Calculated properties

compound, symmetry, method, result, lab value
Sn₂PaK₃O₆, P3̄m1, r2SCAN, hole mass (in the ab plane) 1.6 m_e; hole mass (along c) 3.7 m_e, -
pyrochlore Ru₂Eu₂O₇, -, HSE06, calculated least direct gap 1.50 eV, -
Ti₃PSe₃, I4₁32, r2SCAN, colour CIELAB (L*) 68; colour CIELAB (a*) 5; colour CIELAB (b*) 6; colour CIELAB (C*) 8, -
In3GaBi4, P-43m, r²SCAN+rVV10, colour CIELAB (L*) 79; colour CIELAB (a*) 1; colour CIELAB (b*) 4; colour CIELAB (C*) 4, -
AgCo₆Y₁₂, Im3̄, r2SCAN, shear modulus 23.7 GPa; Young's modulus 61.1 GPa; Poisson ratio 0.29; density 5.56 g/cm³; hydrostatic bulk modulus 48.6 GPa; universal anisotropy index 0.18, -
GaAg₅Pd₂, Pbam, r2SCAN, mean Bader basin volume (Pd) 17.5 Å³; mean Bader basin volume (Ag) 16.5 Å³; mean Bader basin volume (Ga) 13.4 Å³, -
Ce(IO3)3, P21/c, r2SCAN, formation energy -1.04 eV per atom, Ce(IO3)3 (phase not stated): formation enthalpy = -1389 kJ/mol (298.15 K)
RuCs₂F₆, I4/mmm, r²SCAN shifted to the HSE06 gap, refractive index at long wavelengths 1.54; electronic permittivity 2.38; refractive index at 589 nm 1.56; birefringence at long wavelengths 0.015; birefringence at 589 nm 0.016; onset of direct absorption at 1 per μm 4.16 eV, -
Zn₈RuY₃, R3m, r2SCAN, mean Bader basin volume (Y) 15.8 Å³; mean Bader basin volume (Ru) 22.4 Å³; mean Bader basin volume (Zn) 17.1 Å³, -
In₃CoLu₈, P6₃mc, r2SCAN, "electrons per atom (filled shells, Lu 5d) 2.1; band centre from the Fermi level (filled shells, Lu 5d) -1.70 eV; electrons per atom (filled shells, Lu 4f) 14; band centre from the Fermi level (filled shells, Lu 4f) -5.08 eV; electrons per atom (filled shells, Co 3d) 7.9; band centre from the Fermi level (filled shells, Co 3d) -1.58 eV", -
AuYCaSe₃, P2₁/m, r2SCAN, elastic constant (C44) 25.1 GPa; elastic constant (C55) 14.0 GPa; elastic constant (C66) 31.5 GPa; elastic constant (C15) -4.5 GPa; elastic constant (C25) 5.9 GPa; elastic constant (C35) 8.7 GPa, -
ordered SrTe₀.₅S₀.₅, R3̄m, r²SCAN+rVV10, electron mass (in the ab plane) 0.39 m_e; electron mass (along c) 0.41 m_e, -
Cu₇Pt, Fm3̄m, r2SCAN, states at the Fermi level 0.24 per eV per atom, -
Ba₇B₄S₁₃, C2/c, r²SCAN+rVV10, mean electron effective mass 3.20 electron masses, -
Ag6Au2In, C2/c, r2SCAN, mean Bader basin volume (Ag) 17.3 Å³; mean Bader basin volume (Au) 20.6 Å³; mean Bader basin volume (In) 16.8 Å³, -
IrIn3F, Cmmm, r²SCAN+rVV10, colour CIELAB (L*) 48; colour CIELAB (a*) 3; colour CIELAB (b*) -17; colour CIELAB (C*) 17, -